- Be-doped rutile TiO₂ with 1 Be replacing Ti and 2 interstitial H per 8 formula units, minimum-energy configuration among those examined, no residual stress, sp. gr. P1, rutile parent-cell axes (a ≤ b): DFT-LDA (remark: not checked against measurements; the rutile cell is partly reconstructed; undoped rutile TiO2 comes out much too soft; includes local shifts around the defects) mean polar displacement of Ti along a 0.012 Å, mean polar displacement of Ti along b 0.035 Å, mean polar displacement of Ti along c 0.057 Å
- a free-standing (112) film of 8 cation layers cut from tetragonal (P42/nmc) ZrO2, indexed on a 3.6 × 3.6 × 5.2 Å cell, with 1 × (O added as a peroxide) on each face per 37 Å² cell: r2SCAN+rVV10 (remark: not checked against measurements; the k-mesh can miss a band edge) electron affinity (from the bulk band edge, mean of both faces) 2.87 eV
- clean amorphous HfO₂, aniline adsorbed, in-plane cell area 1.19 nm²: optB88-vdW//r2SCAN+rVV10 (remark: not checked against measurements; one patch of a glass that a learned potential made) molecular adsorption energy (negative if bound) -2.08 eV
- Ru(EtCp)2 adsorbed on bare Ru(0001), coverage 0.99 per nm², intact: vdW-DF2 (remark: the same calculation in r2SCAN+rVV10 missed its lab check; at best metastable, as a reacted form is lower in r2SCAN+rVV10) adsorption energy (negative if bound) -0.74 eV
- the gas-phase reaction H2O2 → 2 OH: PBE0-D3(BJ) (remark: not checked against measurements) reaction enthalpy at 298 K 197.7 kJ/mol, reaction entropy at 298 K and 1 bar 135 J/(mol K)
- the Σ25 (430)[001] symmetric tilt grain boundary in fluorite CoSi2: PBEsol + Landauer transport (remark: the same calculation in r2SCAN missed its lab check on pure metals' clean boundaries; a lower structure may exist; may depend on the cell's size; its magnetic state is unsure) specific resistance of one spin channel alone (spin up) 2.80 fΩ m², specific resistance of one spin channel alone (spin down) 2.80 fΩ m²
- cubic PbS (#225), cation-centered coherent twin boundary (CTB) on (111), periodic images 31 Å apart: HSE06 on r2SCAN geometries (remark: not checked against measurements) calculated band gap without the fault 0.871 eV
- unpassivated MgO(100) surface, etch step Br2(g) → Br (on 1 Mg) + Br (on 1 O) (Br2 breaking its Br-Br bond), A_cell = 1.41 nm²: HSE06-D3(BJ)//r2SCAN+rVV10 (remark: not checked against measurements) activation barrier (from the adsorbed state) 0.98 eV, transition-state energy (relative to the separated reactants) 0.07 eV, overall barrier (largest rise from any state to a later one) 0.98 eV
- Ta replacing one W atom in an isolated Janus WSSe monolayer of 2H type: HSE06 hybrid DFT (remark: such values missed their lab check) transition level above valence band (0/-1) 0.61 eV, transition level below conduction band (0/-1) 1.63 eV, transition level relative to the vacuum level (0/-1) -5.21 eV
- Si₂₇C₁₈O₄₅H₅₄ supercell representing low-k OSG (SiCOH) with 2 terminal methyls per 3 Si, one triplet O2 molecule: r2SCAN+rVV10 (remark: not checked against measurements; the glass is a bond-switching model; the search can miss sites where the gas takes an electron or reacts; in some cells what the saddle joins is unconfirmed, or the top is approximate, as no saddle converged, or the gas only turns or shifts at the saddle) barrier to permeation (highest point of the easiest path through the glass, relative to the free gas, median over 5 cells) 0.07 eV, barrier to permeation with zero-point energy (highest point of the easiest path through the glass, relative to the free gas, median over 5 cells) 0.10 eV, barrier to diffusion (highest point of the easiest path through the glass, relative to the lowest site, median over 5 cells) 0.35 eV, barrier to diffusion with zero-point energy (highest point of the easiest path through the glass, relative to the lowest site, median over 5 cells) 0.35 eV
- dissociation step *CHCC → *CHC + *C on the (211) facet of Ir: r2SCAN+rVV10//rev-vdW-DF2 (remark: the same calculation in rev-vdW-DF2 missed its lab check) activation barrier from the adsorbed reactant 1.05 eV
- Si–Si bond cleavage in the SiGe cluster model SiH(GeH₃)(SiH₃)-SiH₃ by OH⁻ in aqueous solution, associative pathway, 3 additional explicit waters, etchant concentration 1 mol/L: LC-ωPBE-D3(BJ)/SMD//B3LYP-D4 (remark: this method missed its lab check) Gibbs energy of the reactant complex relative to the separated reactants (25 °C) 35.1 kJ/mol, Gibbs energy of the first transition state relative to the separated reactants (Si-O forms, 25 °C) 59.7 kJ/mol, Gibbs energy of the first intermediate relative to the separated reactants (adduct, 25 °C) 42.7 kJ/mol, Gibbs energy of the second transition state relative to the separated reactants (Si-Si breaks, 25 °C) 81.0 kJ/mol, Gibbs energy of the second intermediate relative to the separated reactants (with the bond broken and a new group on the center, 25 °C) 65.5 kJ/mol, Gibbs energy of the product complex relative to the separated reactants (25 °C) -40.3 kJ/mol
- Ge-doped ZnO (P63mc, 6.25% of Zn sites substituted, 2.6×10²¹ cm⁻³), neutral dopants in a periodic supercell, undoped r2SCAN lattice parameters, without SOC: TASK on r2SCAN geometries (remark: not checked against measurements; one dopant per cell can't show mixed charge states) number of free carriers per dopant in the host's bands 0.00
- neutral Ge atom interacting with a neutral Br atom in vacuum, spin-polarized (unrestricted), lowest state found: scalar-relativistic r2SCAN net number of unpaired spins (0.25 Å apart) 1, net number of unpaired spins (0.3 Å apart) 1, net number of unpaired spins (0.35 Å apart) 1, net number of unpaired spins (0.4 Å apart) 1, net number of unpaired spins (0.45 Å apart) 1, net number of unpaired spins (0.5 Å apart) 1
- single interstitial Ge atom in a-SiO₂, q = 0, average of the lowest-energy sites of the cells: HSE06 on r2SCAN geometries (remark: not checked against measurements; a learned potential made the glass) solution energy (against a free Ge atom) -1.01 eV
- gas-phase reaction cymene → cyclo[C(C(CH2)(CH3))CHCHC(CH3)CHCH] + H2, cymene: p-cymene: ωB97M-V//PBE0-D3(BJ) (remark: not checked against measurements) reaction enthalpy at 298 K 120.0 kJ/mol
- bare (0001)-oriented cobalt surface, surface Co atom (bonded to 9 Co, and to S of the adsorbate; 0.1 Å above the adsorbate-free surface's top heavy atom; one of 2 alike) beside intact adsorbed EtSH, adsorbed at a surface density of 1.19 × 10¹⁴ per cm²: PBEsol ΔSCF on r2SCAN+rVV10 geometries (remark: its lab check passed, but had no case like this; its calibration, in a metal, may not carry over; at best metastable, as a reacted form is lower; about the mean of a spin-split line) core-level Co 2p3/2 binding energy (from the Fermi level, calibrated to one measured line) 778.24 eV
- wurtzite-structure Zn₀.₆₇Mg₀.₃₃O with 4.17% cation-site occupancy by hafnium and 4.17% charge-compensating metal-site vacancies, fully relaxed, single Zn₂₈Mg₁₆Hf₂O₄₈ SQS, single domain: r2SCAN+rVV10 (remark: this method missed its lab check) piezoelectric constant d33 44.9 pm/V, piezoelectric constant d31 -16.4 pm/V, piezoelectric constant d15 -8.3 pm/V, piezoelectric constant d33,f of a clamped film (along c) 16.57 pm/V
- dried non-crystalline SiO₂ with strained, surface-exposed Si and free OH at an areal density of 1.4 nm⁻², O atom (in C5H9O2; bonded to C; accepting an H bond from O) of reacted tBuCOOH (split into C5H9O2 (on Si) and H (on O)), adsorbed at a surface density of 0.69 × 10¹⁴ per cm²: PBEsol ΔSCF on r2SCAN+rVV10 geometries (remark: its lab check passed, but had no case like this; one small patch, and a learned potential made the glass; the surface is metastable, as it has a lower form; other products may be lower) core-level O 1s binding energy (from the vacuum level of the adsorbate-free surface, calibrated to one measured line) 538.06 eV, core-level O 1s binding-energy shift (relative to the substrate's own line) -0.11 eV
- acac adsorbed on Al/Ir-terminated IrAl(110), acac: acetylacetonate: rev-vdW-DF2 net Bader charge on the adsorbate -1.30 e, work function change on adsorption (one adsorbate per 1.02 nm²) -0.91 eV, highest harmonic wavenumber of the adsorbate 3044 cm-1
- B2 RuAl (#221), substitutional Ir impurity at the Al site (Ir_Al): RPBE (remark: not checked against measurements) relaxation volume 2.6 Å³, local moment on the solute 0.7 μB, change in the total moment from the defect 1.8 μB, slope of the formation energy with tensile biaxial strain in the (001) plane -33 meV/%, slope of the formation energy with tensile strain under uniaxial stress along [100] -11 meV/%
- cubic YRh₃C (#221), crystal structure from r2SCAN: PBEsol + Boltzmann transport with a constant mean free path (remark: the same calculation in r2SCAN missed its lab check; the mean Hall coefficient's sign depends on the scattering that is assumed) ordinary weak-field Hall coefficient at 295 K (negative if electron-like) -11.5 ×10⁻¹⁰ m³/C
- Ge(100)-p(2×2) (clean, buckled dimers), C atom (bonded to H, O and 2 C) of intact adsorbed iPrOH, adsorbed at a surface density of 0.78 × 10¹⁴ per cm²: r2SCAN on r2SCAN+rVV10 geometries Bader charge of C (ground state) 0.39 e
- Si(001) surface covered with SiO₂, Si dangling bond (backed by three Si, a model of the Pb1 centre) with added OH near the interface, 0.7 angstroms inside the silicon from interface 2: r2SCAN meta-GGA (remark: one site in one model; this method missed its lab check) O-H bond length (charge state 0) 0.966 Å, harmonic O-H stretch wavenumber (charge state 0) 3711 cm-1, anharmonic O-H stretch wavenumber (charge state 0) 3508 cm-1, harmonic O-D stretch wavenumber (charge state 0) 2702 cm-1, anharmonic O-D stretch wavenumber (charge state 0) 2594 cm-1